Relaxed structures from a DFT study of interstitial As in Zn2SnO4 (P4122)

They can include metastable forms and reference structures, such as a clean host or a free molecule. Learned potentials proposed many of the starting structures, and made any amorphous part.

A periodic cell (AsO64Sn16Zn32, charge +4, atomic moments summing to 0.9 μB), relaxed in r2SCAN with forces of up to 0.12 eV/Å left:
113
Lattice="6.133 6.133 -8.6148 6.133 -6.133 -8.6148 -6.133 6.133 -8.6148" pbc="T T T"
Zn 4.793 6.134 -23.717
O 4.571 6.048 -21.667
O 4.575 3.301 -21.65
Zn 6.156 4.76 -21.565
O 7.69 3.228 -21.417
Zn 4.579 7.591 -20.607
O 2.938 4.588 -19.47
Sn 7.581 3.132 -19.371
O 6.179 4.586 -19.413
O 2.989 1.594 -19.215
O 6.158 1.562 -19.188
O 9.03 1.611 -19.243
O 3.088 7.838 -19.215
Zn 4.562 4.653 -18.305
O 1.624 0.083 -17.259
O 1.58 3 -17.278
O 7.689 2.966 -17.259
O 1.546 6.19 -17.277
O 1.604 9.047 -17.261
O 10.68 0.082 -17.165
O 7.558 0.211 -17.194
O 4.723 0.28 -17.218
Zn 0.009 1.398 -17.2
Sn 9.254 1.497 -17.195
Zn -0.003 7.548 -17.217
Sn 3.005 1.536 -17.13
As 6.159 1.49 -17.136
O 4.595 2.966 -17.076
O 4.569 6.159 -17.079
Sn 3.048 7.509 -17.105
Zn 1.548 4.624 -16.102
O 6.091 1.576 -15.194
O -0.035 1.598 -15.121
O 3.248 1.593 -15.096
O 9.337 1.637 -15.144
Sn -1.407 3.096 -15.053
Zn -1.367 6.149 -15.138
O -0.084 7.7 -15.083
O 3.204 7.709 -15.055
Sn -1.431 9.231 -15.1
O 9.314 -1.562 -15.013
O 3.221 -1.533 -14.951
O 6.04 -1.517 -14.972
Zn 4.695 -0.002 -14.959
Sn 4.681 3.136 -14.977
O -0.066 4.621 -14.971
Zn 4.783 6.163 -14.978
O -0.043 10.712 -15.046
O 3.195 4.583 -14.936
O 6.1 4.57 -14.932
Zn 1.535 7.719 -13.968
Zn 1.55 1.58 -13.938
Zn 7.756 1.588 -13.938
O -1.561 3.231 -12.98
O 4.541 -2.884 -12.933
Sn 3.057 -1.39 -12.872
Sn 9.165 -1.402 -12.947
Zn 6.117 -1.341 -12.87
O 4.559 -0.014 -12.92
O 4.566 3.23 -12.932
Sn 3.079 4.745 -12.875
Zn 0.052 4.765 -12.945
O 4.585 6.097 -12.89
O 7.736 -2.923 -12.804
O 1.543 -0.022 -12.807
O 7.695 -0.011 -12.83
O 1.589 3.247 -12.791
O 7.734 3.218 -12.78
Zn 6.139 4.775 -12.831
O 1.561 6.109 -12.804
O -1.546 6.071 -12.6
Zn -1.645 7.929 -11.927
Zn 4.597 1.578 -11.773
O 2.917 -1.546 -10.805
O 6.193 -1.546 -10.809
O -3.045 4.513 -10.808
O 2.924 4.615 -10.785
O 6.257 4.585 -10.752
Zn 1.523 6.169 -10.777
O 6.203 -4.523 -10.653
Sn 7.572 -3.022 -10.743
Zn 1.344 0.039 -10.733
Zn 7.495 -0.001 -10.729
O 2.909 1.576 -10.655
O 6.239 1.579 -10.688
O -0.041 1.72 -10.68
Sn 1.501 3.086 -10.731
Sn 7.601 3.07 -10.704
O 0.046 4.576 -10.75
Zn -1.5 5.837 -10.503
Zn -1.466 3.308 -10.226
Zn 4.586 -1.519 -9.684
Zn 4.615 4.584 -9.656
O 1.552 0.08 -8.654
O 1.573 2.945 -8.667
O 4.569 0.089 -8.567
Sn 3.065 1.445 -8.582
O 4.563 -3.152 -8.502
Zn 0.013 1.342 -8.476
O 4.555 2.934 -8.538
O -1.559 2.809 -8.398
Zn 1.56 -1.466 -7.454
Zn 1.506 4.531 -7.468
Zn -4.539 4.572 -7.524
O 3.232 1.569 -6.503
O -0.044 1.585 -6.412
Sn -1.436 3.076 -6.37
O 3.25 -1.498 -6.34
Zn 1.584 1.566 -5.33
Sn 3.056 -1.423 -4.301
O 1.596 -0.038 -4.161
Zn -1.536 1.607 -3.189
Zn 1.342 0.052 -2.109

A periodic cell (AsO64Sn16Zn32, charge +3), relaxed in r2SCAN with forces of up to 0.17 eV/Å left:
113
Lattice="6.133 6.133 -8.6148 6.133 -6.133 -8.6148 -6.133 6.133 -8.6148" pbc="T T T"
Zn 4.772 6.091 -23.844
O 6.079 4.594 -23.582
O 4.588 3.237 -21.594
Zn 6.215 4.55 -21.537
Sn 3.064 4.636 -21.522
O 7.765 3.216 -21.439
O 4.615 6.232 -21.39
Zn 3.181 7.685 -21.049
O 2.93 4.591 -19.476
O 6.233 4.589 -19.452
O 2.923 1.601 -19.351
O 6.209 1.575 -19.355
Sn 7.594 3.061 -19.366
O 9.075 1.591 -19.32
O 2.783 7.713 -19.191
Zn 4.593 4.625 -18.311
O 1.582 0.082 -17.298
O 7.718 0.063 -17.29
Zn 6.121 1.368 -17.289
Sn 9.213 1.437 -17.269
Sn 3.09 1.451 -17.296
O 1.586 2.947 -17.322
O 7.736 2.937 -17.305
O 4.567 0.058 -17.228
O 10.722 0.08 -17.227
O 4.557 2.96 -17.186
O 1.57 6.211 -17.203
O 4.592 6.225 -17.163
Zn 0.011 7.51 -17.162
Sn 3.076 7.589 -17.166
O 1.564 9.092 -17.23
Zn 1.57 4.575 -16.135
O -0.057 1.556 -15.187
O 3.252 1.592 -15.226
O 6.012 1.57 -15.229
O 9.37 1.553 -15.171
Zn 4.722 -0.001 -15.126
Sn -1.42 3.083 -15.135
Sn 4.702 3.116 -15.12
Zn 4.768 6.162 -15.06
O -0.054 7.705 -15.071
O 3.238 7.743 -15.119
Sn -1.41 9.204 -15.065
O 3.219 -1.538 -14.973
O 6.101 -1.518 -14.988
O 9.392 -1.516 -14.953
O -0.044 4.546 -14.96
O 3.212 4.572 -14.992
O 6.102 4.576 -14.999
Zn -1.36 6.135 -15.031
Zn 1.686 1.619 -14.159
Zn 7.587 1.566 -14.238
Zn 1.599 7.695 -13.988
O 4.578 -2.877 -12.989
O 4.576 -0.008 -12.98
O -1.622 3.011 -12.994
O 4.585 3.224 -13.031
O 4.582 6.106 -12.984
Sn 3.1 -1.397 -12.906
Zn 6.14 -1.316 -12.916
O 1.527 -0.025 -12.862
O 7.875 0.066 -12.889
Sn -3.072 4.688 -12.888
Sn 3.106 4.727 -12.922
Zn 0.066 4.808 -12.912
Zn 6.116 4.791 -12.924
O -1.549 6.019 -12.944
O 1.603 6.089 -12.854
O 7.695 -2.895 -12.841
O 7.835 3.051 -12.792
O 1.649 3.205 -12.809
As -0.243 1.386 -12.534
Zn 4.574 1.602 -11.845
Zn -1.552 7.664 -11.84
O 6.177 4.61 -10.854
Sn 7.56 -3.042 -10.763
O 2.954 -1.556 -10.838
O 6.203 -1.52 -10.846
O 0.069 1.536 -10.798
O -3.22 4.532 -10.838
O 0.087 4.531 -10.84
O 2.979 4.595 -10.844
Zn 1.395 6.153 -10.776
O 6.203 -4.54 -10.739
O 6.141 1.593 -10.654
Sn 1.543 3.136 -10.712
Sn 7.488 3.116 -10.662
Zn 1.518 -0.088 -10.616
Zn 7.458 0.01 -10.642
O 2.919 1.573 -10.639
Zn 4.602 -1.523 -9.678
Zn -1.553 4.549 -9.7
Zn 4.596 4.58 -9.687
Zn 6.16 -4.734 -8.671
O 1.564 2.92 -8.672
O 4.562 -3.191 -8.559
O 1.568 0.087 -8.61
Sn 3.09 1.442 -8.562
O 4.573 0.058 -8.501
Zn 0.014 1.393 -8.505
O -1.54 2.926 -8.511
O 4.55 2.954 -8.501
Zn 1.57 -1.564 -7.517
Zn -4.552 4.63 -7.518
Zn 1.561 4.603 -7.524
O -0.042 1.593 -6.462
O 3.221 1.604 -6.496
Sn -1.407 3.1 -6.436
O 3.22 -1.61 -6.333
Zn 1.563 1.546 -5.346
O 1.57 -0.091 -4.25
Zn -1.544 1.591 -3.253
Zn 1.389 0.031 -2.161

A periodic cell (AsO64Sn16Zn32, charge +3), relaxed in r2SCAN with forces of up to 0.20 eV/Å left:
113
Lattice="6.133 6.133 -8.6148 6.133 -6.133 -8.6148 -6.133 6.133 -8.6148" pbc="T T T"
Zn 4.783 6.175 -23.676
O 6.075 4.616 -23.626
O 4.531 3.241 -21.603
O 4.559 6.11 -21.598
O 7.683 3.199 -21.461
Zn 6.109 4.762 -21.501
O 2.886 4.624 -19.472
Sn 7.526 3.059 -19.39
O 6.174 4.571 -19.415
O 6.201 1.536 -19.331
O 2.935 1.577 -19.322
O 9.166 1.691 -19.285
O 2.913 7.722 -19.291
Zn 4.553 4.557 -18.297
O 1.559 0.065 -17.315
Sn 3.095 1.393 -17.254
O 1.596 2.873 -17.338
O 7.708 2.905 -17.318
O 1.348 6.247 -17.331
O 1.614 9.117 -17.326
O 4.577 0.033 -17.161
Zn 0 1.344 -17.223
Zn 6.132 1.37 -17.232
Sn 9.168 1.394 -17.207
O 4.508 6.186 -17.188
Sn 3.06 7.592 -17.232
O 10.703 0.065 -17.149
O 4.554 2.908 -17.147
Zn 1.664 3.766 -15.621
O 3.131 1.662 -15.179
O 3.176 7.699 -15.178
Zn 4.76 -0.023 -15.083
O 6.073 1.529 -15.135
O 9.327 1.58 -15.14
O -0.022 1.671 -15.124
Sn 4.747 3.049 -15.072
O -0.052 4.606 -15.093
O 6.101 4.56 -15.051
Zn 4.763 6.114 -15.115
O -0.072 7.776 -15.121
Sn -1.457 9.272 -15.051
O 3.203 -1.574 -15.011
O 9.321 -1.541 -14.994
Sn -1.501 3.07 -15.04
O 3.252 4.536 -14.952
Zn -1.429 6.291 -14.902
Zn 7.679 1.594 -14.01
Zn 1.549 7.679 -13.984
Zn 1.554 1.5 -13.922
O 4.554 -2.921 -12.99
Sn 3.03 -1.438 -12.966
Zn 6.133 -1.365 -13.01
O 4.548 -0.074 -12.995
O -1.554 3.247 -12.993
O 4.581 3.191 -13.002
Zn 6.165 4.744 -12.966
O 4.596 6.041 -13.026
O 7.692 -2.888 -12.854
Sn 9.192 -1.392 -12.94
O 7.672 -0.041 -12.915
O 1.573 3.218 -12.856
O 7.737 3.234 -12.856
Sn -3.059 4.738 -12.905
Sn 3.101 4.685 -12.883
O -1.539 6.091 -12.928
O 1.586 6.057 -12.854
O 1.544 -0.072 -12.829
Zn -0.002 4.766 -12.837
Zn 4.589 7.61 -11.956
Zn 4.576 1.541 -11.858
Zn -1.538 1.574 -11.832
Zn -1.544 7.733 -11.837
O 2.9 -1.6 -10.897
Zn 7.555 0.149 -10.938
O -3.193 4.584 -10.851
Sn 7.638 -3.062 -10.808
O 6.177 -1.539 -10.789
Sn 1.439 3.057 -10.761
Sn 7.585 3.133 -10.794
O 0.061 4.545 -10.8
O 2.925 4.564 -10.837
O 6.188 4.612 -10.836
Zn 1.363 6.109 -10.766
O 6.139 -4.444 -10.718
Zn 1.385 -0.012 -10.737
O 0.069 1.554 -10.704
O 2.95 1.575 -10.663
O 6.2 1.636 -10.719
Zn 4.486 -2.5 -10.313
Zn -1.552 4.551 -9.68
Zn 4.571 4.626 -9.707
O 1.621 0.06 -8.657
O 1.569 2.925 -8.697
O 1.556 6.169 -8.696
As 6.093 -1.027 -8.633
Zn -0.002 1.363 -8.616
Sn 3.059 1.477 -8.606
Zn 6.129 1.803 -8.612
O 4.531 -3.262 -8.509
O 4.761 0.152 -8.501
O -1.58 2.912 -8.534
O 4.513 2.993 -8.518
Zn 1.591 -1.575 -7.559
Zn -4.575 4.625 -7.523
Zn 1.544 4.562 -7.547
O -0.073 1.554 -6.524
O 3.212 1.597 -6.548
Sn -1.447 3.054 -6.471
O 3.248 -1.509 -6.372
O -0.07 4.544 -6.432
Zn 1.535 1.574 -5.395
O 1.571 -0.026 -4.242
Zn 1.343 0.04 -2.166

A periodic cell (AsO64Sn16Zn32, charge +2, atomic moments summing to 0.7 μB), relaxed in r2SCAN with forces of up to 0.17 eV/Å left:
113
Lattice="6.133 6.133 -8.6148 6.133 -6.133 -8.6148 -6.133 6.133 -8.6148" pbc="T T T"
Zn 4.776 6.118 -23.709
O 4.53 3.195 -21.622
O 4.524 6.073 -21.602
O 7.613 3.12 -21.459
Zn 6.069 4.747 -21.532
O 2.922 4.546 -19.467
O 6.152 1.521 -19.352
Sn 7.507 3.021 -19.377
O 6.135 4.521 -19.44
O 9.019 1.549 -19.311
O 2.919 1.576 -19.286
Zn 1.51 6.1 -19.344
O 2.997 7.734 -19.255
Sn 1.572 9.283 -19.282
Zn 4.544 4.568 -18.297
O 1.569 0.042 -17.285
Zn 6.103 1.362 -17.311
Sn 9.197 1.401 -17.265
O 1.588 2.925 -17.302
O 7.66 2.869 -17.295
O 1.556 6.199 -17.273
O 1.59 9.055 -17.252
O 10.693 0.031 -17.202
O 7.655 0.068 -17.24
Sn 3.05 1.422 -17.217
O 4.596 2.885 -17.155
O 4.561 6.171 -17.161
Zn 0.013 7.509 -17.167
Sn 3.076 7.548 -17.195
O 4.579 0.073 -17.133
Zn 7.673 4.542 -16.163
Zn 1.533 4.572 -16.156
Zn 1.538 10.712 -16.136
O 9.41 1.541 -15.208
O 3.224 1.591 -15.151
Zn 4.728 0.012 -15.085
O -0.043 1.556 -15.145
Sn -1.405 3.063 -15.095
Sn 4.662 3.146 -15.134
Zn -1.385 6.123 -15.051
Zn 4.747 6.161 -15.065
O -0.081 7.692 -15.122
O 3.203 7.715 -15.143
Sn -1.447 9.194 -15.076
O 3.195 -1.58 -15.006
O 6.048 -1.539 -14.991
O -0.065 4.57 -15.022
O 3.165 4.589 -15.007
O 6.07 4.598 -15.035
O -0.075 10.688 -15.02
O 6.006 1.604 -14.711
Zn 7.914 1.456 -14.06
Zn 1.562 1.531 -13.987
Zn 1.536 7.632 -14.016
O 4.577 3.379 -13.073
O 4.525 -2.944 -13.011
Sn 2.931 -1.587 -12.973
O -1.598 3.186 -13.024
O -1.593 6.054 -12.994
O 4.507 6.127 -12.978
Zn 6.135 -1.501 -12.921
Sn 9.184 -1.46 -12.932
O 4.423 -0.158 -12.942
O 1.535 -0.108 -12.865
O 7.664 -0.084 -12.863
Zn -0.032 4.74 -12.917
Sn 3.022 4.726 -12.926
Zn 6.087 4.901 -12.91
O 1.516 6.058 -12.861
O 7.692 -2.944 -12.821
O 7.707 3.12 -12.792
O 1.576 3.185 -12.834
Zn 5.862 2.012 -12.679
Zn -1.55 1.552 -11.853
Zn -1.593 7.667 -11.872
Zn 4.552 7.7 -11.82
As 4.392 0.682 -11.259
O 2.863 -1.649 -10.876
O -3.144 4.607 -10.864
O 6.199 -1.562 -10.82
Zn 1.253 -0.058 -10.75
Sn 1.388 3.083 -10.774
O 2.913 4.525 -10.85
O 6.227 4.549 -10.817
O 0.039 4.577 -10.821
Zn 1.373 6.113 -10.771
O 6.18 -4.569 -10.709
Sn 7.556 -3.075 -10.746
O 2.806 1.481 -10.66
O 0.045 1.564 -10.708
O 6.404 1.589 -10.75
Zn 4.549 -1.59 -9.671
Zn 4.576 4.534 -9.706
Zn -1.53 4.585 -9.657
O 1.528 0.033 -8.661
O 1.569 2.92 -8.707
Zn 6.127 -4.785 -8.619
Zn -0.026 1.371 -8.616
O 4.54 -3.222 -8.548
O 4.532 0.063 -8.509
Sn 2.995 1.411 -8.501
O -1.575 2.929 -8.521
O 4.531 2.87 -8.544
Zn 1.539 4.566 -7.53
O -0.057 1.58 -6.514
O 3.18 1.579 -6.481
Sn -1.434 3.067 -6.468
O 3.18 -1.629 -6.39
O 3.185 4.541 -6.384
Zn 1.531 1.551 -5.355
Sn 3.053 -1.456 -4.337
O 1.565 -0.077 -4.245
Zn 1.382 0.024 -2.154

A periodic cell (AsO64Sn16Zn32, charge +5), relaxed in r2SCAN with forces of up to 0.22 eV/Å left:
113
Lattice="6.133 6.133 -8.6148 6.133 -6.133 -8.6148 -6.133 6.133 -8.6148" pbc="T T T"
O 6.091 4.588 -23.663
Zn 4.791 6.139 -23.711
O 4.582 3.31 -21.656
O 4.567 6.055 -21.666
Zn 6.158 4.779 -21.576
O 7.691 3.224 -21.415
Zn 4.583 7.598 -20.607
O 2.946 4.586 -19.47
Sn 7.578 3.134 -19.384
O 6.189 4.592 -19.427
O 2.993 1.586 -19.21
O 9.007 1.617 -19.225
O 3.091 7.837 -19.221
O 6.151 1.578 -19.021
Zn 4.576 4.679 -18.339
O 1.644 0.077 -17.254
O 1.639 3.003 -17.275
O 1.549 6.191 -17.276
O 1.606 9.045 -17.263
O 10.667 0.076 -17.167
O 4.794 0.325 -17.215
O 7.486 0.274 -17.176
Zn 0.011 1.373 -17.198
Sn 9.238 1.481 -17.188
As 6.156 1.552 -17.156
O 7.502 2.872 -17.227
Zn -0.001 7.543 -17.212
Sn 3.027 1.522 -17.134
O 4.781 2.883 -17.102
O 4.566 6.143 -17.079
Sn 3.053 7.514 -17.108
Zn 1.549 4.629 -16.102
O 6.125 1.591 -15.311
O -0.032 1.607 -15.14
O 3.28 1.597 -15.113
O 9.33 1.634 -15.146
Sn -1.412 3.103 -15.063
Zn -1.37 6.155 -15.144
O -0.087 7.703 -15.082
O 3.201 7.698 -15.053
Sn -1.429 9.24 -15.108
O 9.31 -1.552 -15.017
O 3.228 -1.534 -14.955
O 6.041 -1.523 -14.97
Zn 4.708 -0.014 -14.972
Sn 4.693 3.131 -14.962
O -0.069 4.625 -14.975
Zn 4.771 6.169 -14.973
O 3.204 4.567 -14.945
O 6.096 4.574 -14.919
Zn 1.53 7.716 -13.97
Zn 1.552 1.588 -13.945
Zn 7.774 1.584 -13.927
O -1.556 3.234 -12.987
O 4.541 -2.887 -12.931
Sn 3.064 -1.389 -12.876
Zn 6.116 -1.353 -12.868
Sn 9.167 -1.401 -12.949
O 4.568 -0.011 -12.933
O 4.57 3.223 -12.93
Sn 3.079 4.742 -12.873
Zn 0.056 4.756 -12.948
O 4.579 6.097 -12.881
O 7.748 -2.929 -12.789
O 1.555 -0.02 -12.819
O 7.69 -0.015 -12.834
O 1.596 3.245 -12.79
O 7.731 3.213 -12.78
Zn 6.14 4.789 -12.821
O 1.557 6.111 -12.789
O -1.545 6.07 -12.587
Zn -1.803 7.912 -12.031
Zn 4.598 1.567 -11.762
O 2.911 -1.554 -10.798
O 6.193 -1.543 -10.804
O -3.035 4.523 -10.804
O 0.049 4.58 -10.752
O 2.918 4.62 -10.781
Zn 1.504 6.157 -10.763
Sn 7.572 -3.016 -10.731
Zn 7.497 0.004 -10.73
Zn 1.354 0.051 -10.742
O 2.911 1.572 -10.652
O 6.24 1.577 -10.685
O -0.037 1.716 -10.68
Sn 1.503 3.08 -10.728
Sn 7.601 3.069 -10.701
O 6.259 4.591 -10.749
O 6.205 -4.52 -10.631
Zn -1.484 5.852 -10.503
Zn -1.474 3.315 -10.222
Zn 4.586 -1.509 -9.685
Zn 4.612 4.571 -9.661
O 1.552 0.075 -8.654
O 1.576 2.95 -8.668
O 4.565 0.092 -8.568
Sn 3.062 1.451 -8.576
O 4.512 -3.149 -8.506
Zn 0.009 1.344 -8.484
O 4.554 2.932 -8.537
O -1.552 2.804 -8.401
Zn 1.499 4.521 -7.459
Zn -4.535 4.561 -7.518
Zn 1.544 -1.434 -7.43
O 3.235 1.568 -6.494
O -0.044 1.577 -6.414
Sn -1.439 3.064 -6.372
O 3.236 -1.502 -6.341
Zn 1.577 1.568 -5.333
Sn 3.054 -1.438 -4.3
O 1.609 -0.037 -4.159
Zn -1.536 1.607 -3.178
Zn 1.346 0.05 -2.104

A periodic cell (AsO64Sn16Zn32, charge +3), relaxed in r2SCAN with forces of up to 0.15 eV/Å left:
113
Lattice="6.133 6.133 -8.6148 6.133 -6.133 -8.6148 -6.133 6.133 -8.6148" pbc="T T T"
O 6.089 4.583 -23.658
Zn 4.783 6.139 -23.716
O 4.561 3.305 -21.657
O 4.567 6.051 -21.657
Zn 6.145 4.759 -21.545
O 7.689 3.238 -21.409
Zn 4.585 7.592 -20.598
O 2.926 4.593 -19.471
O 6.163 4.578 -19.396
O 9.048 1.59 -19.261
Sn 7.56 3.109 -19.341
O 2.999 1.597 -19.222
O 3.085 7.843 -19.206
Zn 4.54 4.632 -18.274
O 1.621 0.09 -17.265
O 1.526 2.986 -17.286
O 7.925 3.102 -17.298
O 1.547 6.186 -17.271
O 1.599 9.049 -17.258
O 10.682 0.093 -17.163
O 7.597 0.161 -17.179
O 4.705 0.254 -17.207
Zn 0.007 1.407 -17.202
Sn 9.261 1.525 -17.209
Zn -0.004 7.539 -17.214
As 6.174 1.431 -17.084
Sn 2.998 1.554 -17.124
O 4.572 6.175 -17.078
Sn 3.047 7.51 -17.097
O 4.404 3.064 -17.038
Zn 1.564 4.604 -16.104
O 6.052 1.535 -15.098
O -0.039 1.589 -15.094
O 3.223 1.577 -15.079
O 9.339 1.639 -15.143
Zn -1.365 6.144 -15.135
O -0.085 7.703 -15.082
O 3.198 7.719 -15.05
Sn -1.429 9.237 -15.101
O 9.316 -1.56 -15.01
O 6.038 -1.519 -14.974
Sn -1.397 3.094 -15.043
Sn 4.67 3.13 -14.997
O -0.054 4.619 -14.966
Zn 4.793 6.156 -14.983
O 3.213 -1.54 -14.949
Zn 4.664 -0.007 -14.94
O 3.19 4.592 -14.918
O 6.104 4.556 -14.947
Zn 1.549 1.571 -13.925
Zn 7.736 1.585 -13.948
Zn 1.532 7.723 -13.949
O -1.561 3.225 -12.971
O 4.543 -2.888 -12.936
Sn 3.046 -1.398 -12.868
Sn 9.158 -1.399 -12.945
Zn 6.111 -1.342 -12.868
O 4.549 -0.025 -12.906
O 4.569 3.231 -12.937
Sn 3.086 4.745 -12.871
Zn 0.057 4.77 -12.942
O 4.596 6.091 -12.9
O 7.727 -2.92 -12.813
O 1.531 -0.024 -12.792
O 7.693 -0.009 -12.827
O 1.59 3.243 -12.784
O 7.738 3.216 -12.776
Zn 6.147 4.774 -12.843
O 1.572 6.095 -12.826
O -1.553 6.058 -12.622
Zn -1.568 7.932 -11.926
Zn 4.598 1.577 -11.784
Sn 7.566 -3.028 -10.75
O 2.912 -1.545 -10.823
O 6.185 -1.549 -10.81
O -3.048 4.52 -10.803
O 0.041 4.57 -10.752
O 2.922 4.618 -10.785
O 6.256 4.587 -10.753
Zn 1.511 6.188 -10.793
O 0.058 7.662 -10.783
O 6.206 -4.534 -10.68
Zn 1.342 0.019 -10.719
Zn 7.491 -0.007 -10.728
O 2.917 1.584 -10.656
O 6.24 1.579 -10.687
O -0.038 1.719 -10.673
Sn 1.5 3.086 -10.727
Sn 7.6 3.074 -10.705
Zn -1.493 5.862 -10.508
Zn -1.47 3.318 -10.225
Zn 4.564 -1.537 -9.688
Zn 4.611 4.601 -9.659
O 1.55 0.097 -8.65
O 1.576 2.949 -8.665
O 4.568 0.083 -8.571
Sn 3.068 1.449 -8.588
O 4.633 -3.168 -8.495
Zn 0.012 1.351 -8.48
O 4.558 2.94 -8.54
O -1.564 2.82 -8.398
Zn 1.58 -1.478 -7.478
Zn 1.515 4.544 -7.475
Zn -4.544 4.582 -7.527
O 3.235 1.575 -6.51
O -0.045 1.586 -6.415
Sn -1.434 3.076 -6.37
O 3.267 -1.494 -6.334
Zn 1.589 1.567 -5.335
Sn 3.059 -1.424 -4.299
O 1.594 -0.041 -4.171
Zn -1.551 1.599 -3.199
Zn 1.352 0.056 -2.114
